1. Ta$_5$Re$_2$Ni$_2$C$_3$ (I4/mmm): DFT (r2SCAN) ρ 15.48 g cm⁻³, cohesive energy per atom 7.77 eV atom⁻¹, density of states at the Fermi energy 0.28 per eV per atom